Computed values

crystal & symmetry & system & experiment & functional & remark & result \\
\hline
Ca2CdSeO6 & R3 & on the lattice of Ca2CdTeO6 & - & DFT (r2SCAN) & without LO-TO splitting & highest-frequency Γ mode without LO–TO splitting 637 1/cm \\
monoclinic Sr2Zn3CdO6 (strontium zinc cadmium oxide) & No. 5 & - & - & DFT (r2SCAN) & - & lowest zone-centre optic mode frequency (negative when imaginary) 36.17 1/cm \\
VMo2 & C2/m & - & - & DFT (PBEsol) & - & formation energy -0.12 eV atom⁻¹ \\
LaRh2B2C & I4/mmm & - & - & r²SCAN+rVV10 & - & atomic volume 12.9 A^3/atom \\
SnBi2Se2Te2 & R3m & +0.8% biaxial strain in the (0001) plane & - & B3LYP+SOC & doubtful: the k-points may have missed a band edge, or a crossing of bands & calculated Eg^dir 0.441 eV \\
rhombohedral In4BNP4 & No. 160 & - & - & PET-OMAD-S (machine-learned potential) & - & lowest zone-centre optic mode frequency (negative when imaginary) 37.76 1/cm \\
Sc5AlN6 & Cmmm & - & - & DFT (PBEsol) & - & lowest zone-centre optic mode frequency (negative when imaginary) 68.51 1/cm \\
BC8 Si & - & - & band gap 0.03 eV (BC8, direct) & vdW-DF2 & - & calculated band gap 0.00 eV \\
orthorhombic WMoO4 (tungsten molybdenum oxide) & No. 65 & [001] axis strained by -2.25%, remaining dimensions unchanged & - & DFT (PBEsol) & doubtful & total energy per atom referenced to zero strain 8.779 meV atom⁻¹ \\
tetragonal Fe2BaSi2N & No. 139 & - & - & MACE-MPA-0 (machine-learned potential) & - & lowest zone-centre optic mode frequency (negative when imaginary) 113.0 1/cm \\
tetragonal LiCd2AlSe4 (lithium cadmium aluminum selenide) & No. 82 & - & - & r²SCAN+D4 & - & calculated Eg^dir 2.209 eV \\
BeZnS2 & P-4m2 & - & - & DFT (r2SCAN) & - & atomic volume 16.9 A^3/atom \\
orthorhombic CdCu2SiS2Se2 & No. 42 & pressure: 2 GPa & - & hybrid DFT (HSE06) & - & a-axis lattice constant 7.833 Å; lattice constant b 7.908 Å; unit-cell edge length c 10.56 Å; mass density 4.970 g/cm^3; avg. NN distance rNN 2.265 Å; shortest Cd nearest-neighbour distance 2.563 Å \\
VOsPt2 & P4/mmm & - & - & r²SCAN+rVV10 & - & atomic volume 14.2 A^3/atom \\
Mg3BN3 & P4/mmm & - & - & MS1 & - & electron effective mass 0.29 m0 \\
trigonal Mg2STe & No. 156 & pressure: 2 GPa & - & DFT (r2SCAN) & without LO-TO splitting & highest-frequency Γ mode without LO–TO splitting 367 1/cm \\